DFT results

| Formula | Symmetry | System | Method | Remark | Result |
|---|---|---|---|---|---|
| indium vanadate-V | - | - | HSE12s | - | calculated smallest direct gap 3.329 eV |
| trigonal InZn2Sb2 | P-3m1, No. 164 | - | HSE06 | - | elastic constant C33 63.87 GPa; elastic constant C44 7.85 GPa; Poisson's ratio (Hill average) 0.366 |
| trigonal Zr2La3N4 | P-3m1, No. 164 | - | PBEsol | - | density of states within about 0.2 eV of the Fermi level 0.427 states/eV per atom; elastic constant C11 236.5 GPa; elastic constant C12 40.00 GPa; elastic constant C13 51.63 GPa; elastic constant C33 126.8 GPa; elastic constant C44 -4.35 GPa |
| trigonal Ba2SeH2 | P-3m1, No. 164 | - | HSE06 | - | calculated smallest direct gap 3.345 eV |
| tetragonal GaSb2O4Br | P4/mmm, No. 123 | on the lattice of InSb2O4Br | HSE06+BSE | - | median energy of the optical transitions 5.362 eV |
| orthorhombic chromium disilicide (CrSi2) | Fddd, No. 70 | - | AM05 | - | lowest optical phonon at the zone centre (negative if imaginary) 185.2 cm⁻¹ |
| HfPd2Te6 | R-3 | - | PBEsol | - | density 8.193 g/cm³; mean distance to the nearest neighbour 2.728 Å; lattice constant a 6.843 Å; lattice constant c 17.35 Å; mean distance from Pd to its 6 nearest neighbours 2.721 Å; mean distance from Hf to its 6 nearest neighbours 2.848 Å |
| monoclinic Pb2MgI6 | C2/m, No. 12 | +1.5% uniaxial strain along [010] | HSE12s | - | calculated smallest direct gap 3.343 eV |
| monoclinic NbTaSi3As | Cm, No. 8 | - | HSE06 | - | density of states within about 0.2 eV of the Fermi level 0.403 states/eV per atom |
| PtPdAgSb | F-43m | - | PBEsol | - | density of states within about 0.2 eV of the Fermi level 0.398 states/eV per atom; mean Fermi velocity 7.268 10⁵ m/s; shear modulus (Hill average) 20.64 GPa; Young's modulus (Hill average) 59.36 GPa; elastic constant C11 165.6 GPa; elastic constant C12 157.5 GPa |
| RhCu | P4/nmm | - | TM | - | energy of formation 0.0 eV/atom |
| tetragonal Ni2V3 | I4/mmm, No. 139 | +1% uniaxial strain along [001] | PET-OMat-S (machine-learned potential) | without LO-TO splitting | top optical phonon 291 cm-1 |